* Li3Cr3TiO8 in R-3m, #166: DFT-r2SCAN average spin moment per Cr atom including induced moments 2.93 μB
* VMoFe2 in P4/mmm, #123: DFT-r2SCAN average spin moment per V atom including induced moments 1.48 μB, average spin moment per Fe atom including induced moments 2.39 μB
* VPd2Pt in P21/m, #11: DFT-r2SCAN average spin moment per V atom including induced moments 1.23 μB
* Ti3Ni2IrGa3 in P-62m, #189: DFT-r2SCAN average spin moment per Ti atom including induced moments 0.51 μB